Crystal  Symmetry  Case  Method  Result
Sc7Ga2Te2  C2/m  wavelength: 633, thickness: 10  PBEsol  least plasma energy over polarisations 1.03 eV; ratio of the second-greatest to the greatest of the three principal plasma energies 0.69; reflectance at 633 nm 45 %; plasmonic quality −ε1/ε2 at 633 nm 0.00; lightness L* 71; redness a* 2
Y2BiO2  I4/mmm  -  r2SCAN  least plasma energy over polarisations 0.27 eV; ratio of the second-greatest to the greatest of the three principal plasma energies 1; share of sunlight that a flat surface absorbs 46 %; transmittance of daylight through a film 10 nm thick 95 %; plasmonic quality −ε1/ε2 at 633 nm 0.00; reflectance at 633 nm 65 %